Calculated properties

triclinic Ag2Mg4Ga2Se3S5 (space group P1) / r2SCAN meta-GGA / theoretical density 3.774 g/cm3 / average nearest-neighbor distance 2.379 Å / unit-cell parameter a 6.589 Å / b-axis length 6.911 Å / cell parameter along the c axis 8.209 Å / mean separation ⟨d⟩ between sulfur and its 4 closest neighbors 2.438 Å
AgAu (space group R-3m), Cu substituting for Ag, 1 in 16 / optB88-vdW (remark: doubtful: it includes the strain energy of another functional's geometry) / substitution energy E_sub 0.3 eV